DFT results

With r²SCAN+rVV10, we obtain for the reaction GeH2(g) + H* → GeH3* (insertion in a surface bond) at a surface Sn atom next to Ge on Ge(001) surface with a 2×1 surface unit cell and H termination (in-plane supercell area 2.56 nm²) a Ge-Sn bond length of the newly formed bond in the product of 2.61 Å and a Ge-H bond length of the newly formed bond in the product of 1.53 Å.